Computed values

indium disilicate (C2/m, no. 12) (+0.8% uniaxial strain along [001]) was studied in HSE06, where its calculated smallest direct gap equals 4.808 eV, its elastic strain energy equals 0.330 meV atom⁻¹ and its uniaxial stress σ (positive in tension) equals 1.262 GPa.
Within PBEsol, Mg4KAs3 (P4/mmm, no. 123) is found to have a mean atomic volume of 25 Å3/atom.